DFT results

HSE06 run on an As vacancy with added Cl near the interface of Al2O3 on As-terminated In0.5Ga0.5As(001), 1.1 Å into the In0.5Ga0.5As from interface 1, the upper As-terminated (001) face of In0.5Ga0.5As against Al2O3 (remark: one site in one model; shallow levels aren't counted) finished: thermodynamically stable charge state for all Fermi levels in the In0.5Ga0.5As gap = 2 e